Simulation summary

crystal & case & functional & remark & net s spin on the atom (in its PAW sphere) [electrons] & net p spin on the atom (in its PAW sphere) [electrons] & net d spin on the atom (in its PAW sphere) [electrons] \\
\hline
amorphous InGaZnO4 of low density (4.75 g/cm³) & In atom (neighbours O at 2.12, 2.12 and 2.13 Å; nearest metal In at 3.25 Å; 2.36 Å from the defect) with the most spin in its sphere at an O vacancy (charge +1; the missing O was bonded to 3 In and 1 Ga; nearest metals In at 2.3 Å, Ga at 2.3 Å, In at 2.4 Å, In at 2.5 Å and In at 3.6 Å) & HSE06 on r²SCAN geometries & a learned potential made the glass; this form is never the stable one in HSE06 & 0.092 & 0.065 & 0.010 \\